DFT results

[r2SCAN on HSE06 geometries] h-BN (space group P6_3/mmc, hexagonal), N-N pair (NB–NB), at the measured lattice, charge -1, spin 1/2, about C1 symmetry, nucleus: B with 3 N at 1.43 to 1.45 Å, 2.43 Å from the atom with the most spin (remark: a lower, rearranged state exists): e²qQ/h for ¹¹B = 3.60 MHz, atomic spin population (Voronoi partitioning) = 0.013 electrons